Simulation summary

Within r2SCAN, a Ti substitutional on Zr (Ti(Zr)) in Hf3 In1 Zr3 in #176 (on 1 of 12 sublattice sites) is found to have a lattice parameter along the a axis of 8.402 Å, a c lattice constant of 5.118 Å, a mean dopant–neighbour distance over the 12 closest atoms of 3.129 Å and a relative variation of the volume per atom of -0.915 %. A Mn substitutional on Cu (Mn(Cu)) (site 4 of 5) in Cu5 Pt6 in #1 (on 1 of 15 sublattice sites) was studied in r2SCAN, where its lattice parameter along the a axis equals 4.681 Å, its length of lattice vector b equals 6.014 Å, its c lattice constant equals 6.024 Å, its mean dopant–neighbour distance over the 12 closest atoms equals 2.700 Å and its relative variation of the volume per atom equals 0.619 %.